bond scission in adsorbed SiClF yielding SiF* + Cl* on the Ni/Si termination of NiSi(010) (Miller indices for b < a < c) by harmonic transition-state theory on optB88-vdW//rev-vdW-DF2 (remark: the same calculation in rev-vdW-DF2 missed its lab check on barriers; the surface itself rearranges) => log10(kf/s⁻¹) at 200 °C 8.4, log10(kf/s⁻¹) at 300 °C 9.1, log10(kf/s⁻¹) at 400 °C 9.6, log10 of the reverse reaction rate per site in s⁻¹ at unit coverages and 300 °C 6.3
hafnium zirconium oxide HfZrO₄ (space group Pc), oxygen self-interstitial, polar orthorhombic phase, Hf and Zr in alternate (001) planes, charge -2, atom: Zr with 8 O at 2.04 to 2.62 Å, 2.1 Å from the defect by DFT (r2SCAN) => ground-state q_Bader(Zr) 2.64 e, Bader charge difference Δq of Zr (defective minus pristine crystal) -0.03 e
bare W(110), trichloro(cyclopentadienyl)hafnium adsorbed, 1.13 nm² cell by r2SCAN+rVV10 (remark: the adsorbed molecule has a nearly broken bond) => adsorption energy for molecular (undissociated) adsorption, negative if favorable -3.29 eV
the aqueous reaction SiH2(CH3)(SiH2OH) + HF → SiH3(CH3) + SiH2F(OH), undissociated molecules at 1 mol/L in pure water, no explicit solvent by r2SCAN-D4/SMD//B3LYP-D4 (remark: checked against only a few measurements; the continuum hydrates HF too weakly) => reaction Gibbs energy ΔrG at 25 °C -150.8 kJ mol⁻¹
amorphous Si3N4 with 4.3 F and 4.3 NH per nm², etch step (*N)3SiF + H2O(g) → (*N)2SiF(OH) + *NH (H2O breaking the Si-N back bond), at the Si that starts bonded to F at 1.58, N at 1.73, N at 1.77 and N at 1.80 Å, whose 1.80 Å bond breaks, 1.16 nm² cell by r2SCAN+rVV10 (remark: one patch of a glass that a learned potential made; one site of one small amorphous model; the surface is metastable, as it has a lower form) => Hirshfeld charge of the reacting Si in the TS 0.55 e, Hirshfeld charge of the reacting O in the TS -0.18 e, Hirshfeld charge of the reacting H in the TS 0.11 e
gas-phase reaction e + P(CF₃)₂ → P(CF₃)⁺ + CF₃⁻ + e (ion-pair formation, rearranged cation) by ωB97M-V//ωB97X-D3(BJ) (remark: not checked against measurements) => thermochemical reaction threshold ΔE(0 K) 9.01 eV
the gas-phase ion-pair formation e⁻ + Zr(OMe)4(CO) → Zr(OMe)4⁻ + CO⁺ + e⁻ by r2SCAN-D4//ωB97X-D3(BJ) (remark: not checked against measurements) => thermochemical reaction threshold ΔE(0 K) 14.30 eV
Si₃₂P₄O₇₄ supercell representing PSG with Si/P = 8, reaction P=O + NH3 → P(NH2)-OH of one molecule with one P=O bond, at one 1.45 Å bond picked for a low transition state, with the attacked P bonded to 4 O, and the double bond's O to 1 P, with the molecule beside it, before it reacts by r2SCAN+rVV10 (remark: the glass is a bond-switching model; other bonds change too) => distance from the attacked P to the double bond's O 1.46 Å, P···N separation of the attacked centre and the guest molecule's N 3.76 Å, separation between the incoming molecule's N and the transferred H 1.02 Å, distance from the double bond's O to the transferred H 3.27 Å
bare molybdenum(110), MoO2Cl2 adsorbed on a full inhibitor layer of aniline (bound by aniline → C6H6N* + ½ H2; 2.6 per nm²), less one molecule per cell,, cell footprint 1.54 nm², gas pressure set to 10 Pa by transition-state theory on r2SCAN+rVV10 (remark: not checked against measurements; with estimated vibrations) => base-10 logarithm of the equilibrium fractional coverage of the intact adsorbate at 400 °C, without reactions 0.0
amorphous In-Ga-Zn-O (In:Ga:Zn = 4:2:3), In atom (bonded to 5 O; 3.98 Å from the defect) at interstitial H (charge +1; as a hydroxyl; nearest metals Ga at 2.3 Å, Zn at 2.4 Å, Ga at 2.8 Å, In at 3.1 Å and Zn at 3.2 Å) by DFT (r2SCAN) (remark: such values missed their lab check, which had only other elements; a learned potential made the glass) => ¹¹⁵In quadrupole coupling C_Q (eQV_zz/h) 161 MHz, asymmetry ηQ of the quadrupole coupling tensor 0.76
diamond (C), gadolinium on a lattice site by DD-RSH-CAM => d_min(Gd–C), q = -1 1.97 Å, Δr(Gd) from the lattice site, q = -1 0.09 Å
intermetallic Al₃Hf (space group I4/mmm), Al_Hf-V_Hf pair, TiAl3 prototype, Pearson symbol tI8 by DFT (r2SCAN) (remark: this method missed its lab check on diffusion in compounds; its lowest form is 2 × Hf vacancy plus Al interstitial) => effective formation energy at 300 °C and exact stoichiometry 4.19 eV
F interstitial in amorphous In-Ga-Zn-O (In:Ga:Zn = 5:1:6), averaged over sites, Fermi level at EC, chemical potential from ½F₂ by HISS (remark: a learned potential made the glass; not checked against measurements) => formation energy in charge state -1 -3.60 eV
peroxide defect formed by hole self-trapping (charge state +2) in amorphous In-Ga-Zn-O (In:Ga:Zn = 1:1:2), on atoms within a few Å of an O site at the top of the valence band, originally bonded to Zn at 1.95 Å, Zn at 2.02 Å, In at 2.12 Å, In at 2.35 Å, Fermi level at the conduction band minimum, against the perfect film by HISS (remark: a learned potential made the glass; not checked against measurements, and a related check on crystals missed; one site in one model) => formation energy in charge state +2 4.98 eV
bare ruthenium(0001), reaction Ru(tmm)(CO)3 → C7H5O3Ru* + H* (by C-H scission; Ru(tmm)(CO)3 = tricarbonyl(trimethylenemethane)ruthenium), A = 1.01 nm² per cell by r2SCAN+rVV10 (remark: this method missed its lab check on barriers; the adsorbed molecule has a nearly broken bond) => activation barrier relative to the adsorbed state 0.54 eV
otherwise bare GaAs(110), reaction PH3(g) + CH3* → PH2* + CH4(g) (exchange with a surface group; the molecule's H atom bonds to the surface group's C atom, and the rest of the molecule stays on the surface) at a surface Ga atom, As-H at a neighbouring site, 1.35 nm² periodic surface cell by ωB97M-V//r2SCAN+rVV10 (remark: not checked against measurements) => E_ads before reaction (negative = bound) -0.87 eV, energy of reaction between isolated reactants and isolated products -0.66 eV, energy of reaction from isolated reactants to adsorbed products, before any product desorbs -0.93 eV, energy cost of desorbing the gaseous product from the surface 0.27 eV
low-density a-SiO₂, one Xe atom, closest guest–host pair Xe···O at 3.06 Å, in one cell's bottleneck, bounded by a ring of 9 Si plus 9 O and centred 2.69 Å from the nearest atom of the glass without the guest by PBE0-D3(BJ) on r2SCAN+rVV10 geometries (remark: not checked against measurements; the glass is a bond-switching model; the top is approximate, as no saddle converged) => permeation barrier (highest point on the lowest-barrier path through the glass, relative to the free gas) 0.28 eV, migration energy Em (deepest site to the peak of the lowest-barrier path across the glass) 0.67 eV
gaseous Ta(allyl)Cl4, name: (allyl)tetrachlorotantalum by binary-encounter-Bethe (BEB) theory on Hartree-Fock orbitals with an ωB97M-V threshold (remark: not checked against measurements; Hartree-Fock's electronic state may differ from DFT's) => 70 eV total electron ionisation (EI) cross-section 22.6 Å², 100 eV total electron ionisation (EI) cross-section 21.9 Å², 200 eV total electron ionisation (EI) cross-section 17.2 Å², 500 eV total electron ionisation (EI) cross-section 10.0 Å², 1000 eV total electron ionisation (EI) cross-section 6.04 Å²
gas-phase reaction P(vinyl)Cl2 → PCl2 + vinyl by a collision-limit estimate on ωB97M-V//PBE0-D3(BJ) (remark: not checked against measurements) => log10 of the upper-bound first-order rate constant (s⁻¹) in the high-pressure limit at 200 °C -17.3, log10 of the upper-bound first-order rate constant (s⁻¹) in the high-pressure limit at 300 °C -11.0, log10 of the upper-bound first-order rate constant (s⁻¹) in the high-pressure limit at 400 °C -6.5
intermetallic SrHg₂Sn₂ (space group C2/m), r2SCAN-optimized geometry with lattice parameters b < c < a by r2SCAN + spin-orbit coupling => ⟨vF⟩ 6.53 ×10⁵ m/s
gaseous WFCl3⁻, quartet, anion of: trichlorofluorotungsten by PBE0-D3(BJ)//ωB97X-D3(BJ) (remark: the doublet is spin-contaminated, so the true gap may differ much) => electronic energy difference E(doublet) − E(quartet) 0.40 eV
surface-hydroxylated m-ZrO₂(-111) (4.5 OH_br/nm²), surface Zr atom (bonded to 6 O, and to O of the adsorbate; 1.2 Å below the adsorbate-free surface's top heavy atom) beside reacted EtCOOH (split into C3H5O2 (on Zr) and H (on O)), at a coverage of 0.75/nm² by PBEsol ΔSCF on r2SCAN+rVV10 geometries (remark: its lab check passed, but had no case like this; its calibration, in a metal, may not carry over; other products may be lower; less sure for a transition metal in a compound) => Zr 3d5/2 core-electron binding energy (CEBE) from the adsorbate-free substrate's vacuum level on a scale anchored to one measured line 186.09 eV
Mn-doped monoclinic ZrO₂ (P21/c) with Mn on 3.12% of cation sites and charge-compensating vacancies on 1.56% of O sites, zero stress, one Zr₃₁MnO₆₃ special quasirandom structure (SQS) by DFT (r2SCAN) (remark: not checked against measurements) => shortest edge length of the pseudo-cubic unit cell 5.160 Å, intermediate pseudo-cubic cell parameter 5.212 Å, largest of the three pseudocubic cell lengths 5.336 Å
interstitial H near the interface of Al2SiO5 on GaN(0001), 5.1 Å into the GaN from interface 2, the N face, (000-1), of GaN against Al2SiO5, bonded to 1 Ga + 1 N at charge +1, bonded to 3 Ga at charge -1 by hybrid DFT (HSE06) (remark: one site in one model) => net spin polarization N↑ − N↓ in charge state +1 0.00 μB, shortest bond distance from the H atom, to a neighbouring N, charge state +1 1.006 Å, intrinsic atomic orbital (IAO) partial charge of H in charge state +1 0.24 e
gaseous Hf(NMe2)3(OMe), name: tris(dimethylamido)(methoxo)hafnium by ωB97M-V//ωB97X-D3(BJ) => contribution of nitrogen 2p atomic orbitals to the molecular orbital that loses an electron on vertical ionization 69 %, contribution of hydrogen 1s atomic orbitals to the molecular orbital that loses an electron on vertical ionization 18 %, contribution of hafnium 5d atomic orbitals to the molecular orbital that loses an electron on vertical ionization 7 %, rms radius of the hole orbital for vertical ionization 1.6 Å
silicon at the coincidence-lattice interface of copper (111) with the oxygen-terminated (0001) face of α-quartz SiO₂, most favourable interstitial site, a single solute atom per 0.66 nm², 4:1 in-plane cell ratio, misoriented by 0°, SiO₂ strained 2.8%/2.8% by DFT (r2SCAN) (remark: not checked against measurements; an idealized interface, with no sites tried inside the SiO2) => E_seg vs. substitutional solute in bulk Cu (E_seg < 0: segregation favored) -0.54 eV
the gas-phase reaction GeF3Cl → GeF3 + Cl by ωB97M-V//PBE0-D3(BJ) => bond dissociation enthalpy at 298 K 386.8 kJ mol⁻¹, ΔrG (298 K, 1 bar) 345 kJ mol⁻¹, ΔrG (500 K, 1 bar) 317 kJ mol⁻¹, ΔrG (700 K, 1 bar) 289 kJ mol⁻¹
amorphous In-Ga-Zn oxide (In:Ga:Zn = 10:1:1), In atom (bonded to 5 O at 2.06 to 2.28 Å), defect-free, quenched sample 1 by DFT (r2SCAN) (remark: such values missed their lab check, which had only other elements; a learned potential made the glass) => ¹¹⁵In quadrupole coupling C_Q (eQV_zz/h) 211 MHz, asymmetry ηQ of the quadrupole coupling tensor 0.38
aqueous-phase [SbCl₄(H₂O)]−, distorted SPY-5, singlet by B3LYP-D4/C-PCM with no outer waters => highest harmonic vibrational frequency 3829 cm-1
gas-phase reaction Ta(NMe2)5 → TaH(NMe2)4 + MeN=CH2 by transition-state theory on PBE0-D3(BJ) (remark: not checked against measurements; the saddle lies below the separated products) => log10 of the first-order rate coefficient at the high-pressure limit, in s⁻¹, at 200 °C -4.7, log10 of the first-order rate coefficient at the high-pressure limit, in s⁻¹, at 300 °C -1.5, log10 of the first-order rate coefficient at the high-pressure limit, in s⁻¹, at 400 °C 0.7
van der Waals stack of 7 WS₂ sheets in the order AbA, BcB, CaC, AbA, BcB, CaC, AbA, atomic planes listed from the bottom, A/B/C for anions and a/b/c for cations by DFT-LDA (remark: not checked against measurements) => vertical distance between the adjacent surface atomic planes of layers 1 and 2, counted from the bottom 2.932 Å, vertical distance between the adjacent surface atomic planes of layers 2 and 3, counted from the bottom 2.940 Å, vertical distance between the adjacent surface atomic planes of layers 3 and 4, counted from the bottom 2.943 Å, vertical distance between the adjacent surface atomic planes of layers 4 and 5, counted from the bottom 2.943 Å, vertical distance between the adjacent surface atomic planes of layers 5 and 6, counted from the bottom 2.940 Å, vertical distance between the adjacent surface atomic planes of layers 6 and 7, counted from the bottom 2.933 Å
monoclinic HfO₂, molybdenum at an interstitial site, charge -1, spin 1/2, about C1 symmetry, nucleus: Mo with 5 O at 2.12 to 2.36 Å and 3 Hf at 2.53 to 2.82 Å, part of the defect and with the most spin by PBEsol on HSE06 geometries (remark: not checked against measurements) => CQ(⁹⁵Mo) 4.81 MHz